DFT results

The (10-10) facet of InNiY (space group P-62m) (6.4 Å film) was studied in EV93, where its calculated band gap equals 0.0 eV.
In substituting for Al (site 2 of 3) in TaIr4Al5 (space group P4/mmm) (1 in 20) was studied in PET-OMat-S (machine-learned potential), where its substitution energy equals 1.8 eV.
PbSnZn4Ge2As8 (space group C2) was studied in GGA-PBEsol, where its formation energy equals -0.1 eV per atom.
V(Mg)[0] in ZnPt2MgBa (space group I-4m2) (25-atom cell) was studied in r2SCAN meta-GGA, where its mean outward shift of the defect site's first shell of neighbours equals 0.072 Å and its largest shift of a host atom equals 0.164 Å.
Within HSE06 hybrid DFT, the (010) facet of ULi2Te3 (space group C2/m) (6.4 Å film) is found to have a calculated band gap of 0.6 eV.
V(F)[0] (site 1 of 6) in GaSnCsF6 (space group P1) (27-atom cell, from the pure elements) was studied in r2SCAN meta-GGA (remark: doubtful: it includes the strain energy of another functional's geometry), where its formation energy equals 5.5 eV.
Within HSE03, the (001) facet of CdBaO2 (space group Pnma) (6.0 Å film) is found to have a calculated band gap of 2.8 eV.
Within HSEsol, Cd substituting for Bi in Cu4Sn3Bi (space group Pmm2) (1 in 4) is found to have a density of states within about 0.4 eV of the Fermi level of 0.275 states/eV per atom.
Within GGA-PBEsol, P(O) in FrSbO3 (space group R-3) (1 in 18) is found to have a lattice constant a of 5.463 Å, a lattice constant c of 27.60 Å, a mean distance from the doped site to its 2 nearest neighbours of 2.544 Å and a change in volume per atom of 3.501 %.
Au6RuHf2 (space group C2/m) was studied in PET-OMat-S (machine-learned potential), where its formation energy equals -0.4 eV per atom.
Within r2SCAN+SOC, the (10-10) facet of InAu (space group P63/mmc) (7.4 Å film) (remark: doubtful) is found to have a density of states within about 0.2 eV of the Fermi level of 0.443 states/eV per atom.
S(Se) (3-fold site) in a sheet of HfSe3 (1 in 48) was studied in HSE06 hybrid DFT, where its electron affinity equals 4.5 eV.
The (100) facet of AlIn4PSb4 (space group Imm2) (8.9 Å film) was studied in r2SCAN meta-GGA, where its electron affinity equals 3.8 eV.
Within GGA-PBEsol, Mg2Zn4In3GaO12 (space group Pm) is found to have an electron effective mass of 0.17 electron masses.
Within HSE12s, a neutral N vacancy in Zr4GaSnN2 (space group P-6m2) (32-atom cell) is found to have a density of states within about 0.4 eV of the Fermi level of 0.415 states/eV per atom.
Within r2SCAN meta-GGA, Au(W) in ω-WB2 (1 in 16) is found to have a lattice constant a of 3.017 Å, a lattice constant c of 14.06 Å, a mean distance from the doped site to its 10 nearest neighbours of 2.488 Å and a change in volume per atom of 1.149 %.